| compound | symmetry | method | stiffness matrix element C$_{11}$ [GPa] | stiffness matrix element C$_{12}$ [GPa] | stiffness matrix element C$_{13}$ [GPa] | stiffness matrix element C$_{22}$ [GPa] | stiffness matrix element C$_{23}$ [GPa] | stiffness matrix element C$_{33}$ [GPa] |
|---|---|---|---|---|---|---|---|---|
| LiO$_{2}$ | Pbca | r²SCAN | 106 | 28.2 | 23.9 | 126 | 22.0 | 49.8 |
| AgNTe2 | Cmmm | r2SCAN+rVV10 | 92.0 | 5.8 | 1.3 | 27.0 | 6.5 | 9.2 |